{"formula": "CaRhCoSnSi", "sg": "Imm2", "xc": "SevenNet-0 (machine-learned potential)", "remark": "without LO-TO splitting", "maximum zone-center phonon frequency (no LO-TO splitting) [cm-1]": 399}
{"formula": "Hf3Rh", "sg": "Pm-3n", "xc": "BLYP", "remark": "without LO-TO splitting", "maximum zone-center phonon frequency (no LO-TO splitting) [cm-1]": 199}
{"formula": "TlHgSbBr6", "sg": "P312, no. 149", "xc": "r²SCAN", "remark": "without LO-TO splitting", "maximum zone-center phonon frequency (no LO-TO splitting) [cm-1]": 153}
{"formula": "SrMg2Cd2", "sg": "I4/mmm, no. 139", "xc": "PET-OMat-S (machine-learned potential)", "remark": "without LO-TO splitting", "maximum zone-center phonon frequency (no LO-TO splitting) [cm-1]": 212}
{"formula": "Fe6Cu3PdRu2", "sg": "P4/mmm", "xc": "PET-OMat-S (machine-learned potential)", "remark": "without LO-TO splitting", "maximum zone-center phonon frequency (no LO-TO splitting) [cm-1]": 253}
{"formula": "Ta4Mo3", "sg": "P6/mmm, no. 191", "xc": "HSE06", "remark": "without LO-TO splitting", "maximum zone-center phonon frequency (no LO-TO splitting) [cm-1]": 316}
{"formula": "PuPt2", "sg": "Fd-3m", "xc": "MACE-MPA-0 (machine-learned potential)", "remark": "without LO-TO splitting", "maximum zone-center phonon frequency (no LO-TO splitting) [cm-1]": 201}
{"formula": "HfNbZn6", "sg": "P4/mmm, no. 123", "xc": "HSE06", "remark": "without LO-TO splitting", "maximum zone-center phonon frequency (no LO-TO splitting) [cm-1]": 227}
{"formula": "Ta2TiBi", "sg": "Cmcm", "xc": "PET-MAD-S 1.6 (machine-learned potential)", "remark": "without LO-TO splitting", "maximum zone-center phonon frequency (no LO-TO splitting) [cm-1]": 229}
{"formula": "Cu2MnSiSe4", "sg": "I-42m, no. 121", "xc": "MACE-MPA-0 (machine-learned potential)", "remark": "without LO-TO splitting", "maximum zone-center phonon frequency (no LO-TO splitting) [cm-1]": 363}
{"formula": "Fe5Co6Pb", "sg": "Immm", "xc": "MACE-MPA-0 (machine-learned potential)", "remark": "without LO-TO splitting", "maximum zone-center phonon frequency (no LO-TO splitting) [cm-1]": 252}
{"formula": "SnPtS4", "sg": "I41md, no. 109", "xc": "PBEsol", "remark": "without LO-TO splitting", "maximum zone-center phonon frequency (no LO-TO splitting) [cm-1]": 403}
{"formula": "Pb2Sn2SSe3", "sg": "P4mm, no. 99", "xc": "BEEF-vdW", "remark": "without LO-TO splitting", "maximum zone-center phonon frequency (no LO-TO splitting) [cm-1]": 192}
{"formula": "WC", "sg": "Fm-3m", "case": "on the lattice of TaC", "xc": "BLYP", "remark": "without LO-TO splitting", "maximum zone-center phonon frequency (no LO-TO splitting) [cm-1]": 246}
{"formula": "Hf2Co2Cu", "sg": "P4/mbm, no. 127", "xc": "PBEsol", "remark": "without LO-TO splitting", "maximum zone-center phonon frequency (no LO-TO splitting) [cm-1]": 250}
{"formula": "ordered In0.2Ga0.8P", "sg": "Cm, no. 8", "xc": "MACE-MPA-0 (machine-learned potential)", "remark": "without LO-TO splitting", "maximum zone-center phonon frequency (no LO-TO splitting) [cm-1]": 356}
{"formula": "C2H2N2S", "sg": "Pnma, no. 62", "case": "at 8 GPa", "xc": "MACE-MPA-0+D3(BJ) (machine-learned potential)", "remark": "without LO-TO splitting", "maximum zone-center phonon frequency (no LO-TO splitting) [cm-1]": 3518}
{"formula": "TaTiV2Pd12", "sg": "I4/mmm, no. 139", "xc": "MACE-MPA-0 (machine-learned potential)", "remark": "without LO-TO splitting", "maximum zone-center phonon frequency (no LO-TO splitting) [cm-1]": 234}
{"formula": "Y6Ga2O", "sg": "Fm-3m, no. 225", "xc": "MACE-MPA-0 (machine-learned potential)", "remark": "without LO-TO splitting", "maximum zone-center phonon frequency (no LO-TO splitting) [cm-1]": 287}
{"formula": "AgAl2Se4", "sg": "P-42m, no. 111", "xc": "PBEsol", "remark": "without LO-TO splitting", "maximum zone-center phonon frequency (no LO-TO splitting) [cm-1]": 390}
{"formula": "Nb7Ti", "sg": "I4/mmm", "xc": "HSEsol", "remark": "without LO-TO splitting", "maximum zone-center phonon frequency (no LO-TO splitting) [cm-1]": 227}
{"formula": "Ni4Ga3Ge", "sg": "R3, no. 146", "xc": "MACE-MPA-0 (machine-learned potential)", "remark": "without LO-TO splitting", "maximum zone-center phonon frequency (no LO-TO splitting) [cm-1]": 260}
{"formula": "Pt3Cu2Al", "sg": "Cmmm", "xc": "SevenNet-0 (machine-learned potential)", "remark": "without LO-TO splitting", "maximum zone-center phonon frequency (no LO-TO splitting) [cm-1]": 307}
{"formula": "AuCu3", "sg": "P4/nmm", "xc": "PET-MAD-S 1.6 (machine-learned potential)", "remark": "without LO-TO splitting", "maximum zone-center phonon frequency (no LO-TO splitting) [cm-1]": 236}
{"formula": "IrPd5", "sg": "C2/m, no. 12", "xc": "PET-OMat-S (machine-learned potential)", "remark": "without LO-TO splitting", "maximum zone-center phonon frequency (no LO-TO splitting) [cm-1]": 215}
{"formula": "SnSi6C3Ge4", "sg": "Imm2, no. 44", "xc": "PET-OMAD-S (machine-learned potential)", "remark": "without LO-TO splitting", "maximum zone-center phonon frequency (no LO-TO splitting) [cm-1]": 621}
{"formula": "Li8ZrSnO8", "sg": "Amm2, no. 38", "xc": "MACE-MPA-0 (machine-learned potential)", "remark": "without LO-TO splitting", "maximum zone-center phonon frequency (no LO-TO splitting) [cm-1]": 676}
{"formula": "cubic CsPbCl3", "sg": "Pm-3m", "xc": "LDA", "remark": "without LO-TO splitting", "maximum zone-center phonon frequency (no LO-TO splitting) [cm-1]": 184}
{"formula": "CaSiSe3", "sg": "Pm-3m, no. 221", "xc": "GAM", "remark": "without LO-TO splitting", "maximum zone-center phonon frequency (no LO-TO splitting) [cm-1]": 141}
{"formula": "MnPtCu2", "sg": "P4/mmm, no. 123", "xc": "LDA", "remark": "without LO-TO splitting", "maximum zone-center phonon frequency (no LO-TO splitting) [cm-1]": 254}
{"formula": "FePb2TaO6", "sg": "I4/m, no. 87", "xc": "PBEsol", "remark": "not the ground state; without LO-TO splitting", "maximum zone-center phonon frequency (no LO-TO splitting) [cm-1]": 787}
{"formula": "UCoGa5", "sg": "P4/mmm, no. 123", "case": "[001] axis strained uniaxially by +3%", "xc": "PET-OMat-S (machine-learned potential)", "remark": "without LO-TO splitting", "maximum zone-center phonon frequency (no LO-TO splitting) [cm-1]": 241}